A 2D sheet of PtS4Sn was studied in optB88-vdW, where its electron affinity equals 4.89 eV.

A 2D sheet of aluminum chloride (both in-plane lattice constants changed by -1%) was studied in r2SCAN, where its electron affinity equals 1.88 eV.

A sheet of Bi2ScSbSe2Te4 was studied in HSE06 (remark: doubtful), where its electron affinity equals 4.47 eV.

Within PBE, a 2D sheet of lead(II) oxide (both in-plane lattice constants changed by +3%) is found to have an electron affinity of 2.21 eV.